Computed values

[HSE06 (partly with r²SCAN force constants) + T-matrix and Boltzmann transport] ZnInGaO4 [R3m], Nb on In's site, ordered model, charge +2, no free-carrier scattering, 1e20 defects/cm³, averaged over directions (remark: the same calculation in r2SCAN missed its lab check on dopants that give free carriers; the change in the bonds probably reaches beyond the atoms calculated; the real, disordered material conducts heat much less well): lattice thermal conductivity at 300 K (with only the defect's mass change) = 25.2 W/(m K)
[transition-state theory on rev-vdW-DF2//r²SCAN+rVV10] α-cristobalite SiO2(101) with 4.9 single silanols per nm², reaction O-SiMe2(NMe2)* + H2O2 → O-SiMe2(OOH)* + HNMe2 (co-reactant's ligand exchange; following O-H* + SiMe2(NMe2)2 → O-SiMe2(NMe2)* + HNMe2; the grafted Si is bonded to one O of the surface), 1.63 nm² cell (remark: r2SCAN+rVV10 missed its lab check on barriers; a higher saddle may lie on the way; a lower path may exist): log10 of the rate constant of crossing the barrier in s⁻¹ (from the adsorbed state, 100 °C) = 1.6, log10 of the rate constant of crossing the barrier in s⁻¹ (from the adsorbed state, 200 °C) = 3.9, log10 of the rate constant of crossing the barrier in s⁻¹ (from the adsorbed state, 300 °C) = 5.4, log10 of the rate constant of crossing the barrier in s⁻¹ (from the adsorbed state, 400 °C) = 6.4